First-principles data

* SnGeTe₂ (Pm): r2SCAN+rVV10 mean on site force constant (Sn) 56 N/m, mean on site force constant (Ge) 55 N/m, mean on site force constant (Te) 68 N/m
* BeSiAsP (I2₁2₁2₁): r²SCAN mean on site force constant (Be) 138 N/m, mean on site force constant (Si) 244 N/m, mean on site force constant (As) 210 N/m, mean on site force constant (P) 212 N/m
* La₃MnGa₅O₁₄ (P321): r2SCAN+U mean on site force constant (La) 167 N/m, mean on site force constant (Mn) 434 N/m, mean on site force constant (Ga) 373 N/m, mean on site force constant (O) 222 N/m
* Sr₅OSe₄ (I4): r2SCAN+rVV10 mean on site force constant (Sr) 85 N/m, mean on site force constant (O) 54 N/m, mean on site force constant (Se) 84 N/m
* Ta5Ge3 (I4/mcm): r²SCAN mean on site force constant (Ta) 216 N/m, mean on site force constant (Ge) 229 N/m
* Mg15ZnO16 (P4/mmm): r²SCAN mean on site force constant (Mg) 192 N/m, mean on site force constant (Zn) 154 N/m, mean on site force constant (O) 198 N/m
* MgIn₂Te₄ (R3̄m): r2SCAN+rVV10 mean on site force constant (Mg) 61 N/m, mean on site force constant (In) 114 N/m, mean on site force constant (Te) 91 N/m
* In2SiS3 (P-1): r2SCAN+rVV10 mean on site force constant (In) 28 N/m, mean on site force constant (Si) 300 N/m, mean on site force constant (S) 134 N/m
* SrFe₂OS₂ (Pmmn): r²SCAN mean on site force constant (Sr) 83 N/m, mean on site force constant (Fe) 156 N/m, mean on site force constant (O) 173 N/m, mean on site force constant (S) 120 N/m
* mariinskite (BeCr₂O₄): r2SCAN+U mean on site force constant (Be) 260 N/m, mean on site force constant (Cr) 380 N/m, mean on site force constant (O) 277 N/m
* AgV(SO4)2 (C2/m): r2SCAN+U mean on site force constant (Ag) 42 N/m, mean on site force constant (V) 322 N/m, mean on site force constant (S) 1185 N/m, mean on site force constant (O) 361 N/m
* SrCaLaBiO6 (Pc): r²SCAN mean on site force constant (Sr) 108 N/m, mean on site force constant (Ca) 162 N/m, mean on site force constant (La) 172 N/m, mean on site force constant (Bi) 486 N/m, mean on site force constant (O) 146 N/m
* BiScO₃ (P2₁/c): r²SCAN mean on site force constant (Bi) 217 N/m, mean on site force constant (Sc) 236 N/m, mean on site force constant (O) 158 N/m
* Co₂Pd₂O₇ (Fd3̄m): r2SCAN+U mean on site force constant (Co) 131 N/m, mean on site force constant (Pd) 606 N/m, mean on site force constant (O) 232 N/m
* FeAlTeO₆ (P3̄1c): r2SCAN+U mean on site force constant (Fe) 188 N/m, mean on site force constant (Al) 325 N/m, mean on site force constant (Te) 772 N/m, mean on site force constant (O) 259 N/m
* SrCuP (P6₃/mmc): r²SCAN mean on site force constant (Sr) 81 N/m, mean on site force constant (Cu) 81 N/m, mean on site force constant (P) 118 N/m
* MoO2F2 (Cmcm): r2SCAN+rVV10 mean on site force constant (Mo) 881 N/m, mean on site force constant (O) 311 N/m, mean on site force constant (F) 179 N/m
* Cu₂BeGeSe₄ (I4̄2m): r²SCAN mean on site force constant (Cu) 76 N/m, mean on site force constant (Be) 96 N/m, mean on site force constant (Ge) 180 N/m, mean on site force constant (Se) 144 N/m
* Th(HSO₄)₂(SO₄) (P1̄): r²SCAN mean on site force constant (Th) 281 N/m, mean on site force constant (H) 217 N/m, mean on site force constant (S) 1265 N/m, mean on site force constant (O) 394 N/m
* Mg(NO3)2·2H2O (P21/c): r2SCAN+rVV10 mean on site force constant (Mg) 177 N/m, mean on site force constant (N) 968 N/m, mean on site force constant (H) 282 N/m, mean on site force constant (O) 450 N/m
* Ag₂Pt₃O₈ (C2/m): r²SCAN mean on site force constant (Ag) 68 N/m, mean on site force constant (Pt) 650 N/m, mean on site force constant (O) 221 N/m
* LaFeSi (P4/nmm): r²SCAN mean on site force constant (La) 86 N/m, mean on site force constant (Fe) 115 N/m, mean on site force constant (Si) 128 N/m
* MgTiO₃ (P1̄): r²SCAN mean on site force constant (Mg) 185 N/m, mean on site force constant (Ti) 510 N/m, mean on site force constant (O) 237 N/m
* MnGa4 (Im-3m): r²SCAN mean on site force constant (Mn) 266 N/m, mean on site force constant (Ga) 109 N/m
* Mg₃Pt₂Al (Fd3̄m): r²SCAN mean on site force constant (Mg) 84 N/m, mean on site force constant (Pt) 119 N/m, mean on site force constant (Al) 124 N/m
* spinel CoRh₂S₄: r²SCAN mean on site force constant (Co) 135 N/m, mean on site force constant (Rh) 264 N/m, mean on site force constant (S) 178 N/m
* HfTi₃N₄ (Cmmm): r²SCAN mean on site force constant (Hf) 306 N/m, mean on site force constant (Ti) 170 N/m, mean on site force constant (N) 229 N/m
* Cs₂SnF₆ (P3̄m1): r²SCAN mean on site force constant (Cs) 34 N/m, mean on site force constant (Sn) 573 N/m, mean on site force constant (F) 115 N/m
* LiZnAsO₄·H₂O (Pna2₁): r²SCAN mean on site force constant (Li) 81 N/m, mean on site force constant (Zn) 191 N/m, mean on site force constant (H) 281 N/m, mean on site force constant (As) 812 N/m, mean on site force constant (O) 337 N/m
* MgHgS₂ (Pmc2₁): r²SCAN mean on site force constant (Mg) 108 N/m, mean on site force constant (Hg) 69 N/m, mean on site force constant (S) 119 N/m
* half-Heusler ZrPdPb (F4̄3m): r²SCAN mean on site force constant (Zr) 141 N/m, mean on site force constant (Pd) 146 N/m, mean on site force constant (Pb) 145 N/m
* K₂Mn₃S₄ (P2/c): r²SCAN mean on site force constant (K) 22 N/m, mean on site force constant (Mn) 125 N/m, mean on site force constant (S) 108 N/m